Computed values

When the (21-31) surface of SrPd5 in P6/mmm is calculated with LDA, the work function is 4.58 eV.
We ran r²SCAN on Hf₄NiIr(332) surface in #97 and found that its work function is 4.00 eV.
We ran r²SCAN on W₃Re(110) surface in #223 and found that its work function is 4.67 eV.
When the (112) surface of Pd12SnBi3 in P4/mmm is calculated with r²SCAN, the work function is 4.37 eV.